First-principles data

hybrid DFT (HSE06) gives MoPO4 (Cmcm) a theoretical lowest direct bandgap of 3.68 eV.